DFT results

La2MgY in P4mm, tetragonal was studied in r2SCAN+SOC, where its DOS within ~0.4 eV of E_F equals 1.248 states/eV per atom.
Within TM, a neutral Mg-on-Pd antisite defect (Mg_Pd) (site 2 of 5) in MgPd14Ti in P4/mmm, tetragonal (32-atom cell) (remark: doubtful: the average over energy may be far from the value at the Fermi level itself, and can even change the other way) is found to have a DOS within ~0.4 eV of E_F of 0.984 states/eV per atom.
Within r²SCAN, Y substituting for K (site 1 of 2) in K3Ta2PbO9 in P-3m1 (1 in 6) is found to have a DOS within ~0.4 eV of E_F of 0.000 states/eV per atom.
Within GGA-PBEsol, W at the Hf position (W_Hf) in Ga5HfRu in P4/mmm, tetragonal (1 in 4) is found to have a DOS within ~0.4 eV of E_F of 0.382 states/eV per atom.